Simulation summary

cubic Al2Pt (Fm-3m, #225), one I atom captured by the Pt monovacancy
functional: r²SCAN
remark: not checked against measurements; the lowest interstitial has a host atom off its site, which may take a high barrier to reach; in the undisturbed crystal it would dissolve less, bind to vacancies much more strongly and perhaps move faster
log10 of the vacancy-to-host-atom ratio at which half of the iodine is trapped at 100 °C: -36.7
log10 of the vacancy-to-host-atom ratio at which half of the iodine is trapped at 400 °C: -20.2
log10 of the vacancy-to-host-atom ratio at which half of the iodine is trapped at 800 °C: -12.6